[AM05] TaHfSi [#129]: density of states within about 0.4 eV of the Fermi energy = 0.431 states/eV per atom
[LDA] HgCu2GeTe3Se [#8]: density of states within about 0.4 eV of the Fermi energy = 0.161 states/eV per atom
[OFR2] Sn2Ni [#225] (remark: doubtful: the k-mesh, or the interpolation on it, may be too coarse): density of states within about 0.4 eV of the Fermi energy = 0.438 states/eV per atom
[PBEsol] Al3Rh2Nb [#123]: density of states within about 0.4 eV of the Fermi energy = 0.379 states/eV per atom
[MS2] VRuTaN3 [#143]: density of states within about 0.4 eV of the Fermi energy = 0.496 states/eV per atom
[PBEsol] Pt2Pd2Ge [#6]: density of states within about 0.4 eV of the Fermi energy = 0.583 states/eV per atom, highest Gamma-point phonon wavenumber of the calculated cell = 268.1 1/cm, ΔE_mix vs. Cmmm Pd4Ge and Cmmm Pt4Ge = -13.56 meV/atom
[BEEF-vdW] Mo3NbSe2Te6 [#156]: density of states within about 0.4 eV of the Fermi energy = 0.361 states/eV per atom, spin polarization near the Fermi level = -3.09 %, max. atomic spin moment m_s = 0.331 Bohr magnetons
[r2SCAN] HfTaGa [P4/nmm] (remark: doubtful): density of states within about 0.4 eV of the Fermi energy = 0.647 states/eV per atom
[HSE06+D3(BJ)] Pt2Zr2Se7Te [#156]: density of states within about 0.4 eV of the Fermi energy = 0.152 states/eV per atom, Voigt–Reuss–Hill shear modulus = 36.77 GPa, Hill Young's modulus E_H = 90.76 GPa, elastic tensor component C11 = 154.2 GPa, elastic tensor component C12 = 43.10 GPa, elastic tensor component C13 = 27.65 GPa
[r2SCAN] Nb3CN2 [#38]: density of states within about 0.4 eV of the Fermi energy = 0.261 states/eV per atom
[LDA] RuW2Ta2 [#69]: density of states within about 0.4 eV of the Fermi energy = 0.729 states/eV per atom
[r²SCAN+SOC] Ga3CuIn2O6 [#12], +3% biaxial strain parallel to (001), zero out-of-plane strain: density of states within about 0.4 eV of the Fermi energy = 0.203 states/eV per atom
[mTASK] Ge3Sb4 [#227]: density of states within about 0.4 eV of the Fermi energy = 0.612 states/eV per atom
[SCAN+rVV10] Cs4CuAu2Ag [Pmm2]: density of states within about 0.4 eV of the Fermi energy = 0.229 states/eV per atom
[PBEsol] Ru2Cr [#65], keeping the CrAu2 lattice: density of states within about 0.4 eV of the Fermi energy = 1.139 states/eV per atom, highest Gamma-point phonon wavenumber of the calculated cell = 206.2 1/cm, max. atomic spin moment m_s = 2.993 Bohr magnetons
[rVV10] antimony monophosphide [#164]: density of states within about 0.4 eV of the Fermi energy = 0.186 states/eV per atom, highest Gamma-point phonon wavenumber of the calculated cell = 330.2 1/cm
[LDA] Rh2LiGe [#71]: density of states within about 0.4 eV of the Fermi energy = 0.273 states/eV per atom
[SOGGA11] Co6Ti2ZrGe3 [#71]: density of states within about 0.4 eV of the Fermi energy = 0.592 states/eV per atom, spin polarization near the Fermi level = -7.20 %, max. atomic spin moment m_s = 1.024 Bohr magnetons
[BEEF-vdW] Ca4Cd4Si3Ge [I4mm] (remark: doubtful): density of states within about 0.4 eV of the Fermi energy = 0.225 states/eV per atom
[r2SCAN] AlInSe2 [P4/mmm]: density of states within about 0.4 eV of the Fermi energy = 0.428 states/eV per atom, highest Gamma-point phonon wavenumber of the calculated cell = 168.5 1/cm, ΔE_mix vs. Fm-3m InSe and Fm-3m AlSe = 51.81 meV/atom
[r²SCAN+rVV10] Al3MnTiHf2 [#183] (remark: doubtful): density of states within about 0.4 eV of the Fermi energy = 0.540 states/eV per atom, spin polarization near the Fermi level = 31.84 %, max. atomic spin moment m_s = 3.385 Bohr magnetons, ΔE_mix vs. P6/mmm Hf2Ti2Al3 and P6/mmm Hf2Mn2Al3 = -12.44 meV/atom
[r²SCAN+SOC] WMoTi6Ge4 [#12]: density of states within about 0.4 eV of the Fermi energy = 0.663 states/eV per atom
[LDA (VWN)] ZnN [#216]: density of states within about 0.4 eV of the Fermi energy = 0.716 states/eV per atom
[WC] Al8CuAgW2 [#149]: density of states within about 0.4 eV of the Fermi energy = 0.504 states/eV per atom